Simulation summary

m-HfO2, Ca–Nb defect pair (Ca(Hf)–Nb(Hf)), charge 0, spin 1/2, about C1 symmetry, nucleus: Nb with 7 O at 1.86 to 2.32 Å, part of the defect, 3.73 Å from the atom with the most spin by r2SCAN on HSE06 geometries (remark: not checked against measurements; this charge is never the stable one) => quadrupole coupling eQVzz/h of ⁹³Nb -71.8 MHz
m-ZrO2, Nb–H defect pair (Nb(Zr)–H(i)), charge +1, spin 1/2, about C1 symmetry, nucleus: Nb with 7 O at 2.05 to 2.21 Å and 1 H at 2.34 Å, part of the defect and with the most spin by DD-PBE0 on HSE06 geometries (remark: not checked against measurements) => quadrupole coupling eQVzz/h of ⁹³Nb -84.5 MHz